Within the RPA on formation and cohesion (on r²SCAN's orbitals), niobium phosphide (space group I4_1md) is found to have a formation energy in the random phase approximation of -1.08 eV/atom and a RPA atomization energy per atom of 6.23 eV/atom. Within r2SCAN, the (110) surface plane of indium antimonide is found to have an IP of 4.73 eV. In the lab, the (110) surface of InSb (F-43m) shows an ionisation energy of 4.77 eV (single crystal, (110) face, 300 K, p-type, 5e14 cm-3, photoelectric emission).